First-principles data

1. TaCoNi2 [Pmmn]: EAM (force field) elastic Debye temperature 367.8 K
2. Hf2Al [Cmcm]: PBEsol elastic Debye temperature 287.0 K
3. ZrTa2W8 [C2/m]: PBEsol elastic Debye temperature 329.1 K
4. CdZnSnO4 [Pmma]: PBEsol elastic Debye temperature 392.3 K
5. Ni2AlB2 [Cmmm]: PBEsol elastic Debye temperature 619.6 K
6. KTaSe2 [P63/mmc]: LDA elastic Debye temperature 300.3 K
7. Y2Al3 [Cmcm]: r2SCAN elastic Debye temperature 434.4 K
8. EuIn2 [Imma]: MACE-MPA-0 (machine-learned potential) elastic Debye temperature 183.0 K